First-principles data

## p(2×2)-O/Ir(111) (0.25 ML, fcc hollow), Pt atom (bonded to 8 C) of intact adsorbed Pt(MeCp)Me3, surface coverage 0.98 nm⁻²
RPBE ΔSCF on r2SCAN+rVV10 geometries results
remark: not checked against measurements; less sure for a transition metal in a compound
core-level Pt 4f7/2 binding-energy shift (relative to Pt bonded to 8 C in gaseous Pt(MeCp)Me3, after adding the adsorbate-free surface's work function): -0.04 eV

## clean (100) surface of TiN, Pt atom (bonded to 4 C, and to Ti of the surface) of intact adsorbed Pt(MeCp)Me3, surface coverage 0.86 nm⁻²
RPBE ΔSCF on r2SCAN+rVV10 geometries results
remark: not checked against measurements; partly dissociated, with a bond stretched by over 18%; less sure for a transition metal in a compound
core-level Pt 4f7/2 binding-energy shift (relative to Pt bonded to 8 C in gaseous Pt(MeCp)Me3, after adding the adsorbate-free surface's work function): -3.54 eV

## adsorbate-free W(110), Pt atom (in C8H13Pt; bonded to 4 C, and to 4 W of the surface) of reacted Pt(MeCp)Me3 (split into C8H13Pt (on W) and CH3 (on W)), surface coverage 0.88 nm⁻²
r2SCAN ΔSCF on r2SCAN+rVV10 geometries results
remark: not checked against measurements; other products may be lower; less sure for a transition metal in a compound
core-level Pt 4f7/2 binding-energy shift (relative to Pt bonded to 8 C in gaseous Pt(MeCp)Me3, after adding the adsorbate-free surface's work function): -1.48 eV
initial-state part of the Pt 4f7/2 shift (relative to Pt bonded to 8 C in gaseous Pt(MeCp)Me3, after adding the adsorbate-free surface's work function): 1.42 eV
final-state (screening) part of the Pt 4f7/2 shift (relative to Pt bonded to 8 C in gaseous Pt(MeCp)Me3, after adding the adsorbate-free surface's work function): -2.90 eV

## adsorbate-free Co(0001), Pt atom (in C7H10Pt; bonded to 3 C, and to 3 Co of the surface) of reacted Pt(MeCp)Me3 (split into C7H10Pt (on Co) and 2 × CH3 (on Co)), surface coverage 1.19 nm⁻²
r2SCAN ΔSCF on r2SCAN+rVV10 geometries results
remark: not checked against measurements; other products may be lower; less sure for a transition metal in a compound
core-level Pt 4f7/2 binding-energy shift (relative to Pt bonded to 8 C in gaseous Pt(MeCp)Me3, after adding the adsorbate-free surface's work function): -2.57 eV
initial-state part of the Pt 4f7/2 shift (relative to Pt bonded to 8 C in gaseous Pt(MeCp)Me3, after adding the adsorbate-free surface's work function): 0.40 eV
final-state (screening) part of the Pt 4f7/2 shift (relative to Pt bonded to 8 C in gaseous Pt(MeCp)Me3, after adding the adsorbate-free surface's work function): -2.97 eV

## clean C54-TiSi2(001) slab, Pt atom (in C3H9Pt; bonded to 3 C, and to 2 Si and Ti of the surface) of reacted Pt(MeCp)Me3 (split into C3H9Pt (on Si and Ti) and C6H7 (on Ti)), surface coverage 0.64 nm⁻²
RPBE ΔSCF on r2SCAN+rVV10 geometries results
remark: not checked against measurements; the thin slab distorts; the surface is metastable, as it has a lower form; other products may be lower; less sure for a transition metal in a compound
core-level Pt 4f7/2 binding-energy shift (relative to Pt bonded to 8 C in gaseous Pt(MeCp)Me3, after adding the adsorbate-free surface's work function): -2.19 eV

## bare Mo(110), Pt atom (bonded to 3 C, and to 3 Mo of the surface) of intact adsorbed Pt(MeCp)Me3, coverage 0.89 per nm²
r2SCAN ΔSCF on r2SCAN+rVV10 geometries results
remark: not checked against measurements; partly dissociated, with a bond stretched by over 18%; less sure for a transition metal in a compound
core-level Pt 4f7/2 binding-energy shift (relative to Pt bonded to 8 C in gaseous Pt(MeCp)Me3, after adding the adsorbate-free surface's work function): -1.84 eV
initial-state part of the Pt 4f7/2 shift (relative to Pt bonded to 8 C in gaseous Pt(MeCp)Me3, after adding the adsorbate-free surface's work function): 0.89 eV
final-state (screening) part of the Pt 4f7/2 shift (relative to Pt bonded to 8 C in gaseous Pt(MeCp)Me3, after adding the adsorbate-free surface's work function): -2.73 eV

## Ru(0001) with one hcp-bound O atom per four top-layer Ru atoms (2×2 periodicity), Pt atom (bonded to 5 C, and to O of the surface) of intact adsorbed Pt(MeCp)Me3, surface coverage 0.99 nm⁻²
PBEsol ΔSCF on r2SCAN+rVV10 geometries results
remark: not checked against measurements; partly dissociated, with a bond stretched by over 18%; less sure for a transition metal in a compound
core-level Pt 4f7/2 binding-energy shift (relative to Pt bonded to 8 C in gaseous Pt(MeCp)Me3, after adding the adsorbate-free surface's work function): -0.63 eV